Simulation summary

We ran DFT (r2SCAN) on Y2AgGe6 in Amm2 (remark: doubtful: the k-mesh, or the interpolation on it, may be too coarse) and found that its DOS within ~0.2 eV of E_F is 0.256 states/eV per atom.